r2SCAN predicts that Cu$_{2}$SnS$_{2}$ (copper tin sulfide) in Pm, No. 6 has an incompressibility of 41 GPa.
r2SCAN gives La6WO12 in R-3 an incompressibility of 131 GPa.